- GeSi3 (R3m, rhombohedral), As incorporated on the Ge sublattice (As_Ge), on 1 of 7 sublattice sites: SCAN (remark: doubtful: it includes the strain energy of another functional's geometry) energy of substitution 0.46 eV
- SrPd2Ge2 (I4/mmm), La substituting for Sr, 1 in 5: SevenNet-0 (machine-learned potential) energy of substitution -0.73 eV
- In5P3As2 (Cm, monoclinic), Sn incorporated on the In sublattice (Sn_In) (site 3 of 3), on 1 of 15 sublattice sites: PET-OMat-S (machine-learned potential) energy of substitution 0.46 eV
- Sn2GeSeTe2 (P3m1), Sb substituting for Te (next to 3 Ge and 3 Sn), 1 in 8: DFT (LDA) (remark: doubtful: it includes the strain energy of another functional's geometry) energy of substitution 0.64 eV
- SnMg4SiO8 (F-43m, cubic), Cd incorporated on the Mg sublattice (Cd_Mg), on 1 of 8 sublattice sites: rSCAN (remark: doubtful: it includes the strain energy of another functional's geometry) energy of substitution 4.36 eV
- VSiC2 (P3m1), B substituting for Si (site 2 of 2), 1 in 8: DFT (PBE) energy of substitution 1.77 eV
- WSeS (P-1), P substituting for Se (site 1 of 2), 1 in 8: DFT (PBEsol) (remark: doubtful: it includes the strain energy of another functional's geometry) energy of substitution 1.16 eV
- CsLiTeO4 (I-4), V substituting for Te, 1 in 4: DFT (PBE) (remark: doubtful) energy of substitution -3.99 eV
- Bi2TeI (R-3m, rhombohedral), As incorporated on the Te sublattice (As_Te), on 1 of 8 sublattice sites: SevenNet-0 (machine-learned potential) (remark: doubtful: it includes the strain energy of another functional's geometry) energy of substitution 0.84 eV
- SiO2 (P6322, hexagonal), Ge incorporated on the Si sublattice (Ge_Si), on 1 of 12 sublattice sites: PBE+D3 energy of substitution 3.83 eV
- Ga3Al2ScAs6 (P31m, trigonal), Ti incorporated on the Al sublattice (Ti_Al), on 1 of 6 sublattice sites: PBE+D3(BJ)-ATM (remark: doubtful) energy of substitution 0.87 eV
- C14 Laves phase Zn2Mg, In incorporated on the Mg sublattice (In_Mg), on 1 of 12 sublattice sites: DFT (PBEsol) energy of substitution 0.69 eV
- Nb2CP (P63/mmc, hexagonal), Sc incorporated on the Nb sublattice (Sc_Nb), on 1 of 16 sublattice sites: PET-OMAD-S (machine-learned potential) energy of substitution -0.63 eV
- CdZnSe2 (R3m), Ga substituting for Cd, 1 in 7: DFT (PBEsol) (remark: doubtful: it includes the strain energy of another functional's geometry) energy of substitution 0.78 eV
- Zr2SSeTe2 (P3m1, trigonal), Br incorporated on the Te sublattice (Br_Te) (site 1 of 2), on 1 of 8 sublattice sites: PBE+D3(BJ) energy of substitution -1.28 eV
- Ti2VN3 (I4/mmm), Fe substituting for V, 1 in 5: vdW-DF-C09 (remark: doubtful: it includes the strain energy of another functional's geometry) energy of substitution 2.43 eV
- Sn2CGe (Pmn21), N substituting for C, 1 in 8: MACE-MPA-0 (machine-learned potential) energy of substitution -0.97 eV
- NbSi2C3 (P3m1, trigonal), P incorporated on the C sublattice (P_C) (next to 1 Nb and 3 Si), on 1 of 12 sublattice sites: DFT (r2SCAN) energy of substitution -0.02 eV
- AgCo (R-3m, rhombohedral), Ni incorporated on the Ag sublattice (Ni_Ag), on 1 of 16 sublattice sites: MACE-MPA-0 (machine-learned potential) energy of substitution -0.37 eV
- Ga2SbP (P-4m2, tetragonal), Te incorporated on the P sublattice (Te_P), on 1 of 8 sublattice sites: PET-MAD-S 1.6+D3(BJ) (machine-learned potential) energy of substitution 0.23 eV
- AlGa2P3 (P3m1, trigonal), Sn incorporated on the Ga sublattice (Sn_Ga) (site 2 of 2), on 1 of 8 sublattice sites: DFT (PBE) (remark: doubtful) energy of substitution 1.72 eV
- malayaite (SnCaSiO5), Nb incorporated on the Si sublattice (Nb_Si), on 1 of 4 sublattice sites: DFT (r2SCAN) (remark: doubtful: it includes the strain energy of another functional's geometry) energy of substitution 2.78 eV
- Ni8GeSi3 (Pm), Zn substituting for Ni (site 5 of 8), 1 in 16: r²SCAN+rVV10 (remark: doubtful: it includes the strain energy of another functional's geometry) energy of substitution 1.29 eV
- HfSiTe (P4/nmm, tetragonal), I incorporated on the Te sublattice (I_Te), on 1 of 8 sublattice sites: rev-vdW-DF2 (remark: doubtful: it includes the strain energy of another functional's geometry) energy of substitution 0.01 eV
- NbZr2C2N (P-3m1, trigonal), Ta incorporated on the Nb sublattice (Ta_Nb), on 1 of 4 sublattice sites: r²SCAN+SOC energy of substitution -0.12 eV
- AlInP2 (P-4m2, tetragonal), Ge incorporated on the Al sublattice (Ge_Al), on 1 of 8 sublattice sites: MACE-MPA-0 (machine-learned potential) energy of substitution 1.65 eV
- Si2CGe (P3m1, trigonal), As incorporated on the C sublattice (As_C) (site 2 of 2), on 1 of 8 sublattice sites: DFT (LDA) (remark: doubtful: it includes the strain energy of another functional's geometry) energy of substitution -0.49 eV
- Ge5SiN8 (R-3m), O substituting for N (next to 4 Ge), 1 in 16: DFT (PBE) energy of substitution -1.04 eV
- full-Heusler Pd2LiGe, Au incorporated on the Pd sublattice (Au_Pd), on 1 of 16 sublattice sites: PET-OMat-S (machine-learned potential) energy of substitution 0.75 eV
- ZnMgO2 (Cm, monoclinic), Cd incorporated on the Mg sublattice (Cd_Mg) (site 2 of 3), on 1 of 6 sublattice sites: DFT (LDA) energy of substitution 3.40 eV
- AlScN2 (P-3m1, trigonal), Ti incorporated on the Sc sublattice (Ti_Sc) (site 1 of 2), on 1 of 12 sublattice sites: DFT (PBE) energy of substitution 0.07 eV
- NiCoZrSi2 (I-4m2, tetragonal), Ta incorporated on the Zr sublattice (Ta_Zr), on 1 of 5 sublattice sites: DFT (PBE) (remark: doubtful: it includes the strain energy of another functional's geometry) energy of substitution 1.66 eV